Calculated properties

In$_3$O$_3$(PO$_4$) (#160) was studied in r²SCAN, where its frequency of the highest phonon mode equals 1106 1/cm, its highest LO phonon frequency at Γ equals 1106 1/cm, its DOS-weighted average phonon frequency ω$_{av}$ equals 403 1/cm, its Debye temperature from the mean phonon frequency equals 773 K, its maximum phonon gap equals 170 1/cm and its zero-point energy (ZPE) equals 74.9 meV per atom.

Within r2SCAN+U, FeCrO3 (R-3) is found to have a frequency of the highest phonon mode of 678 1/cm, a DOS-weighted average phonon frequency ω$_{av}$ of 392 1/cm, a Debye temperature from the mean phonon frequency of 752 K, a maximum phonon gap of 25 1/cm, a zero-point energy (ZPE) of 72.9 meV per atom and a specific heat at constant volume at 298 K of 0.590 J/(g K).

Li$_4$Ca$_2$MgSi$_2$N$_6$ (#12) was studied in r²SCAN, where its frequency of the highest phonon mode equals 932 1/cm, its highest LO phonon frequency at Γ equals 932 1/cm, its DOS-weighted average phonon frequency ω$_{av}$ equals 443 1/cm, its Debye temperature from the mean phonon frequency equals 850 K, its maximum phonon gap equals 29 1/cm and its zero-point energy (ZPE) equals 82.4 meV per atom.

Ba$_2$ScHO$_3$ (#107) was studied in r²SCAN, where its frequency of the highest phonon mode equals 968 1/cm, its highest LO phonon frequency at Γ equals 968 1/cm, its DOS-weighted average phonon frequency ω$_{av}$ equals 322 1/cm, its Debye temperature from the mean phonon frequency equals 617 K, its maximum phonon gap equals 125 1/cm and its zero-point energy (ZPE) equals 59.8 meV per atom.

Within r²SCAN, CrB-type ZrAl (Cmcm) is found to have a frequency of the highest phonon mode of 394 1/cm, a DOS-weighted average phonon frequency ω$_{av}$ of 214 1/cm, a Debye temperature from the mean phonon frequency of 410 K, a maximum phonon gap of 25 1/cm, a zero-point energy (ZPE) of 39.8 meV per atom and a specific heat at constant volume at 298 K of 0.382 J/(g K).

Rb$_2$CaEuSb$_2$ (#115) was studied in r2SCAN+rVV10, where its frequency of the highest phonon mode equals 186 1/cm, its highest LO phonon frequency at Γ equals 186 1/cm, its DOS-weighted average phonon frequency ω$_{av}$ equals 88 1/cm, its Debye temperature from the mean phonon frequency equals 169 K, its maximum phonon gap equals 10 1/cm and its zero-point energy (ZPE) equals 16.4 meV per atom.

Within r²SCAN, Ca$_4$RhO$_6$ (#167) (remark: may be too low, without LO-TO splitting) is found to have a frequency of the highest phonon mode of 635 1/cm.

Within r²SCAN, Ca$_2$NiN$_2$ (#139) is found to have a frequency of the highest phonon mode of 835 1/cm, a highest LO phonon frequency at Γ of 835 1/cm, a DOS-weighted average phonon frequency ω$_{av}$ of 306 1/cm, a Debye temperature from the mean phonon frequency of 587 K, a maximum phonon gap of 264 1/cm and a zero-point energy (ZPE) of 56.9 meV per atom.

thortveitite-type Cd$_2$V$_2$O$_7$ was studied in r²SCAN, where its frequency of the highest phonon mode equals 996 1/cm, its highest LO phonon frequency at Γ equals 996 1/cm, its DOS-weighted average phonon frequency ω$_{av}$ equals 361 1/cm, its Debye temperature from the mean phonon frequency equals 692 K, its maximum phonon gap equals 212 1/cm and its zero-point energy (ZPE) equals 67.1 meV per atom.

Within r2SCAN+rVV10, MgBr$_2$ (#164) is found to have a frequency of the highest phonon mode of 340 1/cm, a highest LO phonon frequency at Γ of 340 1/cm, a DOS-weighted average phonon frequency ω$_{av}$ of 149 1/cm, a Debye temperature from the mean phonon frequency of 287 K, a maximum phonon gap of 43 1/cm and a zero-point energy (ZPE) of 27.8 meV per atom.

kurgantaite (SrCaB$_5$O$_9$Cl·H$_2$O) was studied in r²SCAN, where its frequency of the highest phonon mode equals 3505 1/cm, its highest LO phonon frequency at Γ equals 3504 1/cm, its DOS-weighted average phonon frequency ω$_{av}$ equals 695 1/cm, its Debye temperature from the mean phonon frequency equals 1332 K, its maximum phonon gap equals 1779 1/cm and its zero-point energy (ZPE) equals 129.2 meV per atom.

Within r²SCAN, KBe$_2$(BO$_3$)F$_2$ (#155) is found to have a frequency of the highest phonon mode of 1424 1/cm, a highest LO phonon frequency at Γ of 1412 1/cm, a DOS-weighted average phonon frequency ω$_{av}$ of 527 1/cm, a Debye temperature from the mean phonon frequency of 1011 K, a maximum phonon gap of 240 1/cm and a zero-point energy (ZPE) of 98.1 meV per atom.

Within r2SCAN+rVV10, C$_6$H$_4$MoN$_6$O$_8$Zn$_2$ (#121) is found to have a frequency of the highest phonon mode of 3245 1/cm, a DOS-weighted average phonon frequency ω$_{av}$ of 776 1/cm, a Debye temperature from the mean phonon frequency of 1489 K, a maximum phonon gap of 1680 1/cm, a zero-point energy (ZPE) of 144.4 meV per atom and a specific heat at constant volume at 298 K of 0.675 J/(g K).

Within r2SCAN+U, CuNi9O10 (P-1) is found to have a frequency of the highest phonon mode of 571 1/cm, a highest LO phonon frequency at Γ of 571 1/cm, a DOS-weighted average phonon frequency ω$_{av}$ of 318 1/cm, a Debye temperature from the mean phonon frequency of 610 K, a maximum phonon gap of 0 1/cm and a zero-point energy (ZPE) of 59.1 meV per atom.

K$_2$Co$_3$V$_2$O$_8$(OH)$_2$ (#12) was studied in r2SCAN+U, where its frequency of the highest phonon mode equals 3601 1/cm, its highest LO phonon frequency at Γ equals 3600 1/cm, its DOS-weighted average phonon frequency ω$_{av}$ equals 492 1/cm, its Debye temperature from the mean phonon frequency equals 943 K, its maximum phonon gap equals 2616 1/cm and its zero-point energy (ZPE) equals 91.4 meV per atom.

Ba$_3$SrSb$_2$O$_9$ (#2) was studied in r²SCAN, where its frequency of the highest phonon mode equals 747 1/cm, its DOS-weighted average phonon frequency ω$_{av}$ equals 294 1/cm, its Debye temperature from the mean phonon frequency equals 564 K, its maximum phonon gap equals 53 1/cm, its zero-point energy (ZPE) equals 54.7 meV per atom and its specific heat at constant volume at 298 K equals 0.344 J/(g K).

Within r2SCAN+U, LaCoO$_3$ (#167) is found to have a frequency of the highest phonon mode of 688 1/cm, a DOS-weighted average phonon frequency ω$_{av}$ of 325 1/cm, a Debye temperature from the mean phonon frequency of 623 K, a maximum phonon gap of 74 1/cm, a zero-point energy (ZPE) of 60.4 meV per atom and a specific heat at constant volume at 298 K of 0.405 J/(g K). As measured, it has a Debye temperature of 480 K.

Within r²SCAN, Y(CO$_3$)$_2$ (#122) (remark: has imaginary modes; may be too low, without LO-TO splitting) is found to have a frequency of the highest phonon mode of 1428 1/cm.

La$_3$BeAlS$_7$ (#173) was studied in r²SCAN, where its frequency of the highest phonon mode equals 548 1/cm, its highest LO phonon frequency at Γ equals 546 1/cm, its DOS-weighted average phonon frequency ω$_{av}$ equals 220 1/cm, its Debye temperature from the mean phonon frequency equals 422 K, its maximum phonon gap equals 79 1/cm and its zero-point energy (ZPE) equals 40.9 meV per atom.

CaZnOS (#186) was studied in r²SCAN, where its frequency of the highest phonon mode equals 620 1/cm, its DOS-weighted average phonon frequency ω$_{av}$ equals 252 1/cm, its Debye temperature from the mean phonon frequency equals 483 K, its maximum phonon gap equals 61 1/cm, its zero-point energy (ZPE) equals 46.8 meV per atom and its specific heat at constant volume at 298 K equals 0.563 J/(g K).

C$_2$H$_8$Li$_2$N$_8$O$_8$ (#15) was studied in r2SCAN+rVV10, where its frequency of the highest phonon mode equals 3613 1/cm, its highest LO phonon frequency at Γ equals 3613 1/cm, its DOS-weighted average phonon frequency ω$_{av}$ equals 912 1/cm, its Debye temperature from the mean phonon frequency equals 1749 K, its maximum phonon gap equals 1667 1/cm and its zero-point energy (ZPE) equals 169.5 meV per atom.

Within r²SCAN, CaLu$_2$O$_4$ (#227) is found to have a frequency of the highest phonon mode of 590 1/cm, a DOS-weighted average phonon frequency ω$_{av}$ of 304 1/cm, a Debye temperature from the mean phonon frequency of 584 K, a maximum phonon gap of 56 1/cm, a zero-point energy (ZPE) of 56.6 meV per atom and a specific heat at constant volume at 298 K of 0.314 J/(g K).

Within r²SCAN, ZnPdTeO6 (P-31c) is found to have a frequency of the highest phonon mode of 695 1/cm, a highest LO phonon frequency at Γ of 694 1/cm, a DOS-weighted average phonon frequency ω$_{av}$ of 395 1/cm, a Debye temperature from the mean phonon frequency of 757 K, a maximum phonon gap of 116 1/cm and a zero-point energy (ZPE) of 73.4 meV per atom.

Within r²SCAN, Sn(AsO$_4$)F (#62) is found to have a frequency of the highest phonon mode of 985 1/cm, a highest LO phonon frequency at Γ of 985 1/cm, a DOS-weighted average phonon frequency ω$_{av}$ of 389 1/cm, a Debye temperature from the mean phonon frequency of 747 K, a maximum phonon gap of 274 1/cm and a zero-point energy (ZPE) of 72.4 meV per atom.

Within r2SCAN+rVV10, CdZn$_2$Se$_3$ (#9) is found to have a frequency of the highest phonon mode of 243 1/cm, a highest LO phonon frequency at Γ of 243 1/cm, a DOS-weighted average phonon frequency ω$_{av}$ of 145 1/cm, a Debye temperature from the mean phonon frequency of 278 K, a maximum phonon gap of 0 1/cm and a zero-point energy (ZPE) of 26.9 meV per atom.

Sr$_3$Fe$_2$O$_5$Br$_2$ (#139) was studied in r2SCAN+U+rVV10, where its frequency of the highest phonon mode equals 802 1/cm, its highest LO phonon frequency at Γ equals 796 1/cm, its DOS-weighted average phonon frequency ω$_{av}$ equals 253 1/cm, its Debye temperature from the mean phonon frequency equals 485 K, its maximum phonon gap equals 101 1/cm and its zero-point energy (ZPE) equals 47.0 meV per atom.

Within r²SCAN, BaMnSi2S6 (C2/c) is found to have a frequency of the highest phonon mode of 629 1/cm, a highest LO phonon frequency at Γ of 610 1/cm, a DOS-weighted average phonon frequency ω$_{av}$ of 240 1/cm, a Debye temperature from the mean phonon frequency of 461 K, a maximum phonon gap of 59 1/cm and a zero-point energy (ZPE) of 44.7 meV per atom.

Sr$_2$CaSe$_3$ (#164) was studied in r2SCAN+rVV10, where its frequency of the highest phonon mode equals 250 1/cm, its highest LO phonon frequency at Γ equals 250 1/cm, its DOS-weighted average phonon frequency ω$_{av}$ equals 131 1/cm, its Debye temperature from the mean phonon frequency equals 251 K, its maximum phonon gap equals 0 1/cm and its zero-point energy (ZPE) equals 24.3 meV per atom.

Within r²SCAN, Fe5Al8 (I-43m) is found to have a frequency of the highest phonon mode of 433 1/cm, a DOS-weighted average phonon frequency ω$_{av}$ of 251 1/cm, a Debye temperature from the mean phonon frequency of 482 K, a maximum phonon gap of 0 1/cm, a zero-point energy (ZPE) of 46.8 meV per atom and a specific heat at constant volume at 298 K of 0.572 J/(g K).

Within r2SCAN+U, Cu$_2$CoCrO$_4$ (#164) is found to have a frequency of the highest phonon mode of 768 1/cm, a DOS-weighted average phonon frequency ω$_{av}$ of 395 1/cm, a Debye temperature from the mean phonon frequency of 759 K, a maximum phonon gap of 19 1/cm, a zero-point energy (ZPE) of 73.5 meV per atom and a specific heat at constant volume at 298 K of 0.478 J/(g K).

YFeF$_5$ (#15) was studied in r2SCAN+U, where its frequency of the highest phonon mode equals 626 1/cm, its highest LO phonon frequency at Γ equals 626 1/cm, its DOS-weighted average phonon frequency ω$_{av}$ equals 249 1/cm, its Debye temperature from the mean phonon frequency equals 478 K, its maximum phonon gap equals 0 1/cm and its zero-point energy (ZPE) equals 46.3 meV per atom.

Y$_3$InO (#221) was studied in r²SCAN, where its frequency of the highest phonon mode equals 386 1/cm, its DOS-weighted average phonon frequency ω$_{av}$ equals 172 1/cm, its Debye temperature from the mean phonon frequency equals 331 K, its maximum phonon gap equals 107 1/cm, its zero-point energy (ZPE) equals 32.1 meV per atom and its specific heat at constant volume at 298 K equals 0.292 J/(g K).